| compound | space group | system | method | remark | result |
|---|---|---|---|---|---|
| Mg3TeSe2 | Cmc2_1 | - | MACE-MPA-0 (machine-learned potential) | - | bulk modulus B_0 43 GPa |
| Cs2BrCl | R-3m | - | HSE06@PBE | - | computed energy gap 5.78 eV |
| InGaSSe | P3m1 | - | PBE+D3(BJ) | - | formation energy per atom -0.57 eV per atom |
| α-Hg2MoO4 | - | - | r2SCAN | - | computed direct gap E_g,dir 1.968 eV |
| Mg2CdZn2O5 | Cm | neutral H interstitial, 30-atom cell, from the pure elements | LDA | doubtful: it includes the strain energy of another functional's geometry | energy of formation -0.12 eV |
| (001) tetragonal LaC2 surface | I4/mmm | 16.3 Å slab | r2SCAN | - | mean nearest-neighbour (NN) spacing 1.720 Å; distance between the top and bottom atomic planes of the slab 14.38 Å; minimum interatomic distance 1.284 Å |
| HfTiC2 | P4/mmm | (110) surface, 8.9 Å film | PET-MAD-S 1.6 (machine-learned potential) | - | E_surf 1.85 J/m² |
| Li-Bi compound Li3Bi | P6_3/mmc | (0001)-oriented surface, 8.5 Å slab | PBE+D3(BJ) | - | electron affinity (EA) 1.80 eV |
| SnC (tin carbide) | P6_3mc | vanadium on the Sn site (site 2 of 2), doped with 25% vanadium and biaxially strained by +0.8% in the (0001) plane | PBE | - | M_tot per cell 1 μB; maximum spin magnetic moment on a single atom 0.896 μB |
| Si | - | substitutional C (C_Si), substituted fraction x = 1/54 | PBE | - | lattice parameter a 5.430 Å; ⟨d⟩ from the doped site to its 4 NNs 2.042 Å; per-atom volume change ΔV/V_0 -2.180 % |
| Pt-Ni compound Pt2Ni3 | C2/m | Fe on the Ni site (Fe_Ni) (site 1 of 2), substituted fraction x = 1/18 | PBE | - | substitution energy -0.42 eV |
| AsP | R3m | - | PET-OMAD-S+D3(BJ) (machine-learned potential) | - | bulk modulus B_0 78 GPa |
| Y3In2N5 (yttrium indium nitride) | Immm | - | LDA | - | conduction-band effective mass 0.70 m_e |
| CaFCl | P63/mmc | (11-20) surface, 7.8 Å film | HSE06@PBE | - | electron affinity (EA) 1.44 eV |
| TiCrC2 (titanium chromium carbide) | R-3m | (11-20)-oriented surface, 8.8 Å slab | PBEsol | - | D(E) averaged from about 0.2 eV below to about 0.2 eV above E_F 0.469 states/eV per atom |
| HfNbTi2O8 | Cmm2 | - | PBEsol | - | lattice parameter a 6.619 Å; b 6.691 Å; length of lattice vector c 6.079 Å |
| VPBr | P6_3mc | - | PBE+D3(BJ) | - | D(E) averaged from about 0.2 eV below to about 0.2 eV above E_F 0.845 states/eV per atom; DOS spin polarization near E_F -26.39 %; maximum spin magnetic moment on a single atom 0.311 μB |
| Ru-Co-Ni compound RuCoNi | P3m1 | (11-20)-oriented surface, 3.8 Å slab | PBEsol | - | D(E) averaged from about 0.2 eV below to about 0.2 eV above E_F 1.610 states/eV per atom; DOS spin polarization near E_F -26.78 %; maximum spin magnetic moment on a single atom 1.715 μB |
| Bi2CoAlO6 (bismuth cobalt aluminum oxide) | Pmm2 | neutral O vacancy defect (Vac_O) (next to 1 Al), periodic cell with 30 atoms | r2SCAN+rVV10 | not the ground state | M_tot per cell 10 μB; maximum spin magnetic moment on a single atom 2.839 μB |
| Sr3AsBr3 | Pm-3m | - | PBEsol | - | hole conductivity effective mass (directional harmonic mean) 0.339 m_e; isotropic shear modulus μ (Hill approximation) 20.20 GPa; modulus of elasticity (Hill average) 50.23 GPa; elastic stiffness coefficient c11 80.66 GPa; elastic stiffness coefficient c12 8.53 GPa; elastic stiffness coefficient c44 13.42 GPa |
| L10 NiPt | - | Pd on the Pt site (Pd_Pt), substituted fraction x = 1/16 | PBEsol | - | D(E) averaged from about 0.4 eV below to about 0.4 eV above E_F 1.455 states/eV per atom; DOS spin polarization near E_F -36.66 %; M_tot per cell 16.13 μB; maximum spin magnetic moment on a single atom 0.688 μB |
| VCrAs2 (vanadium chromium arsenide) | Pmc2_1 | (010)-oriented surface, 18.5 Å slab | PBEsol | - | D(E) averaged from about 0.2 eV below to about 0.2 eV above E_F 0.728 states/eV per atom |
| LaFe4P12 | Im-3 | Se substituting for P, 1 in 24 | r2SCAN | doubtful: it includes the strain energy of another functional's geometry | substitution energy 0.02 eV |
| Ni-Fe compound NiFe | R-3m | (10-10)-oriented surface, 4.3 Å slab | LDA | - | net magnetic moment μ 1.74 μ_B/atom |
| GaAlB2N4 | P3m1 | (11-20) surface, 4.3 Å film | LDA | - | electron affinity (EA) 3.71 eV |
| MgSn2Br6 (magnesium tin bromide) | P-31m | - | MACE-MPA-0 (machine-learned potential) | - | formation energy per atom -1.11 eV per atom |
| (110) antifluorite Li2Se surface | - | 17.0 Å slab | MACE-MPA-0 (machine-learned potential) | - | E_surf 0.42 J/m² |
| MnAlGe (manganese aluminum germanide) | - | (001)-oriented film, around 12 angstroms thick, outermost aluminum swapped out for indium | PBE | - | electron work function 4.54 eV |
| TlYS2 | R-3m | - | vdW-DF-C09 | - | volume 25.3 Å³/atom |
| CsICl2 | R-3m | (11-20) surface, 9.0 Å film | LDA | - | E_surf 0.15 J/m² |
| NiTe2 (nickel telluride) | C2/m | Co on the Ni site (Co_Ni), doped at 1 in 8, biaxially strained by -0.75% in the (10-10) plane | LDA | doubtful: it includes the strain energy of another functional's geometry | substitution energy 0.01 eV |
| TaMoCN | P-6m2 | - | PBEsol | - | lattice parameter a 3.614 Å; length of lattice vector c 4.282 Å; ρ 10.38 g cm⁻³; mean nearest-neighbour (NN) spacing 2.087 Å; minimum interatomic distance 2.087 Å |